Calculations on BeTi3N4 (space group R3m) with r²SCAN+rVV10 yield a volume per atom of 9 A^3/atom. Calculations on Ti2Si2N5 (space group P-3m1) with r²SCAN+rVV10 yield a volume per atom of 11 A^3/atom.